We ran r²SCAN on the Σ5 (430)/(100)[001] asymmetric tilt grain boundary in fcc Rh and found that its closest Rh-Rh approach is 2.42 Å.